[DFT-r2SCAN] Ba₂AgHg₃Ga₆ in #187 (remark: doubtful): ΔE_mix vs. P6/mmm BaAg₂Ga₃ and P6/mmm BaHg₂Ga₃ = -4.194 meV per atom